| formula | system | theory | remark | result |
|---|---|---|---|---|
| gaseous ZrCl3(NMe2) | name: trichloro(dimethylamido)zirconium | CCSD(T)//ωB97X-D3(BJ) | not checked against measurements; a structure keeps a stray imaginary mode | adiabatic IP 8.69 eV |
| gaseous Mn2(CO)10 | name: dimanganese decacarbonyl | r2SCAN-D4//ωB97X-D3(BJ) | the double hybrid and the other functionals disagree | adiabatic IP 8.16 eV |
| gaseous WCl4(OiPr)2 | name: tetrachlorodiisopropoxotungsten | PBE0-D3(BJ)//ωB97X-D3(BJ) | not checked against measurements; the ion is at best metastable | adiabatic IP 9.02 eV |
| gaseous WO2(NEt2) | name: (diethylamido)dioxotungsten | ωB97M-V//ωB97X-D3(BJ) | not checked against measurements | adiabatic ionization energy (rearranged cation) 8.03 eV |
| gaseous Co(CO)2(NO)(NMe3) | name: dicarbonyl(nitrosyl)(trimethylamine)cobalt | B2GP-PLYP-D3(BJ)//ωB97X-D3(BJ) | not checked against measurements | adiabatic IP 7.38 eV; AEA to a weakly bound anionic complex of fragments 0.19 eV; vertical photodetachment energy of the anion (loosely associated fragments) 1.20 eV |